DFT results

crystal; symmetry; case; theory; remark; result
gas-phase dissociation SnH2(NHMe2)⁺ → SnH2⁺ (as loosely held pieces) + HNMe2; -; -; ωB97M-V//ωB97X-D3(BJ); not checked against measurements; dissociation energy D_0 1.66 eV
gaseous Ru(OH)3; -; name: trihydroxoruthenium; B2GP-PLYP-D3(BJ)//ωB97X-D3(BJ); not checked against measurements; "vertical ionisation energy (VIE) 8.62 eV; adiabatic ionisation energy 8.39 eV; vertical electron affinity EA_v 1.27 eV"
amorphous In-Ga-Zn oxide (In:Ga:Zn = 3:1:2); -; "In atom (neighbours O at 2.13, 2.22, 2.24, 2.27 and 2.48 Å; H at 1.74 Å; nearest metal Zn at 3.16 Å; 1.74 Å from the defect) at interstitial H (charge -1; as H on metal; nearest metals In at 1.7 Å, In at 3.1 Å, In at 3.3 Å, Ga at 3.6 Å and Zn at 3.7 Å)"; LAK on r²SCAN geometries; "such values missed their lab check, which had only other elements; a learned potential made the glass; usually not the lowest form at this charge"; "¹¹⁵In NMR quadrupolar coupling parameter C_Q -446 MHz; asymmetry parameter η of the electric field gradient tensor 0.45"
amorphous In2O3; -; "H atom (of a hydroxyl; nearest O at 0.982 and 1.92 Å; its O has In at 2.09 Å (which has 5 O), In at 2.40 Å (4 O), In at 2.49 Å (6 O)) at interstitial H (charge -1; as a hydroxyl; nearest metals In at 2.7 Å, In at 2.8 Å, In at 2.9 Å, In at 3.0 Å and In at 3.1 Å)"; LAK on r²SCAN geometries; "such values missed their lab check, which had only other elements; a learned potential made the glass; it may ionize in a larger cell; metals trap two of the electrons, and in HSE06 such forms are almost never as stable as charge +1"; "C_Q(²H) 0.246 MHz; asymmetry parameter η of the electric field gradient tensor 0.03"
gas-phase dissociative electron attachment e⁻ + Mo(cod)(CO)2 → Mo(CO)2⁻ + cod; -; cod: 1,5-cyclooctadiene; B2GP-PLYP-D3(BJ)//ωB97X-D3(BJ); not checked against measurements; thermochemical threshold Eth(0 K) 1.95 eV
gas-phase dissociation SnH2(CO)⁺ → SnH2⁺ (as loosely held pieces) + CO; -; -; ωB97M-V//ωB97X-D3(BJ); not checked against measurements; dissociation energy D_0 -0.05 eV
gaseous Nb(SiH3)F4; -; name: tetrafluoro(silyl)niobium; ωB97M-V without VV10//ωB97X-D3(BJ); -; dipole moment 0.57 D
isolated slab with 6 metal-atom layers built from bulk ferroelectric Pca21 ZrO2 in the (001) orientation; -; polar axis c, with 1 × (O²⁻ added on the positive face and O²⁻ taken off on the negative face) per 27 Å² cell, faces named by its polarization as cut; HSE06 on r²SCAN+rVV10 geometries; "not checked against measurements; the film left that phase as it relaxed, and what it became depends on the search; rough, as the bare film leaves this phase"; surface charge-pair formation energy E_f with respect to the clean film (per pair, negative when favoured) 0.024 eV
nitrogen incorporated in place of oxygen in an amorphous oxide of In, Ga and Zn in the atomic ratio 1:3:2; -; on O site, pre-defect bond distances 1.89 Å to Ga and 1.99/1.99/2.00 Å to Zn; HISS; "a learned potential made the glass; not checked against measurements, and a related check on crystals missed; a single hole may be bound too weakly; one site in one model"; "(+1/0) level's depth below the conduction band minimum 1.12 eV; (0/-1) level's depth below the conduction band minimum 1.57 eV; (+1/0) level relative to the valence band maximum 2.56 eV; (0/-1) level relative to the valence band maximum 2.12 eV"
reaction GeCl(NH2)(g) + e⁻ → GeCl⁺(g) + NH2(g) + 2e⁻; -; -; B2GP-PLYP-D3(BJ)//ωB97X-D3(BJ); not checked against measurements; thermochemical threshold Eth(0 K) 11.10 eV
H_Te in free-standing monolayer 2H-MoTe2; -; -; HSE; not checked against measurements; ΔHf(q = 0) vs H2 gas and solid Te 1.97 eV
gaseous CCl3O; -; name: trichloromethoxy radical; ωB97M-V without VV10//ωB97X-D3(BJ); not checked against measurements; isotropic static electronic polarizability 9.38 Å3
monoclinic Hf0.5Zr0.5O2, space group P21/c, with Sc on 3.12% and Ta on 3.12% of cation sites; -; stress-free, Hf15Zr15ScTaO64 SQS supercell, one configuration; r²SCAN+rVV10; -; "effective coordination number of Ta 6.6; average bond length of Ta 2.044 angstrom; effective coordination number of O 3.4; average bond length of O 2.131 angstrom"
OH-terminated m-HfO2(-111) (terminal OH: 2.3 nm⁻², bridging OH: 2.3 nm⁻²); -; "O atom (in CHO2; bonded to C, and to Hf of the surface; one of 2 alike) of reacted HCOOH (split into CHO2 (on Hf) and H (on O)), at a coverage of 0.76/nm²"; HSE06 ΔSCF on r²SCAN+rVV10 geometries; "its lab check passed, but had no case like this; other products may be lower"; "binding energy Eb of the oxygen 1s level with respect to the vacuum level of the surface without adsorbates (calibrated to one measured line) 537.46 eV; oxygen 1s core-electron binding energy shift (ΔCEBE) from the same level in the substrate 2.27 eV"
B2 RuGa; Pm-3m; -; RPBE; not checked against measurements; ρ₀λ product (constant mean free path approximation) 5.90 ×10⁻¹⁶ Ω m²
reaction iPr-amd* → CH3CH(CH3)NCCH3* + CH3CH(CH3)N* on Al-terminated θ-CuAl2(001); -; iPr-amd: N,N'-diisopropylacetamidinate; harmonic transition-state theory on rev-vdW-DF2; this method missed its lab check on barriers; "log10 kf(200 °C) in s⁻¹ 9.0; log10 kf(300 °C) in s⁻¹ 9.6; log10 kf(400 °C) in s⁻¹ 10.0; base-10 logarithm of the per-site reverse rate constant in s⁻¹ at 300 °C and unit coverages -0.4"